First-principles data

Y12MgFe6 in Im-3 was studied in DFT-r2SCAN, where its electron population outside the atomic regions per formula unit equals 0.67. Within DFT-r2SCAN, Ga2Sc5Si in I4/mcm is found to have an electron population outside the atomic regions per formula unit of 0.24.